DFT results

Q: What does DD-PBE0 give for amorphous Ga-Zn-O (Ga:Zn = 1:1) containing one interstitial O2 molecule (Fermi level at the conduction band minimum, against O2 gas) (remark: a learned potential made the glass; not checked against measurements, and a related check on crystals missed; without dispersion)?
A: The standard deviation σ of ΔE_f(q = 0) over sites adjoining voids is 0.27 eV, the standard deviation σ of ΔE_f(q = -1) over sites adjoining voids is 0.45 eV and the standard deviation σ of ΔE_f(q = -2) over sites adjoining voids is 0.35 eV.